| crystal | method | remark | log₁₀ of the hole density in cm⁻³ | acceptor depth [eV] | log10 dopant solubility [cm^-3] | solute supersaturation Δμ [eV] |
|---|---|---|---|---|---|---|
| 3C-SiC, doped with 10^20.4 cm⁻³ Al, grown at 1725 °C with anion share 0.9 and 10^−1 bar of hydrogen | VASP (PBEsol with hybrid band edges) | hydrogen from H2 or its compound with the anion, whichever gives it the lower chemical potential | 20.30 | 0.0839 | 19.59 | 0.582 |